Simulation summary

formula & space group & theory & remark & formation energy [eV per atom] \\
\hline
YFeGa & Pnma & PBE & - & -0.32 \\
Sr$_{2}$Zr$_{2}$O$_{3}$S$_{3}$ & Pmmm & WC & doubtful: it includes the strain energy of another functional's geometry & -2.39 \\
ScGa$_{2}$BN$_{4}$ & P3m1 & PBE & doubtful: it includes the strain energy of another functional's geometry & -0.74 \\
InBNAs & R3m & LDA & doubtful: it includes the strain energy of another functional's geometry & -0.21 \\